gaseous CoH(cod), name: (1,5-cyclooctadiene)hydridocobalt; B2GP-PLYP-D3(BJ)//ωB97X-D3(BJ) (remark: the singlet is spin-contaminated, so the true gap may differ much; a ground state's spin is unsure; spin-contaminated; an electronic state is unsure); electronic energy difference (singlet minus triplet): -0.25 eV